Computed values

Compound  Space group  Functional  a [angstrom]  c [angstrom]  Calculated density [g cm⁻³]  Longest P bond length in the first coordination shell [angstrom]
CaMn2PAs  #156  GGA-PBE  4.083  6.853  4.294  2.470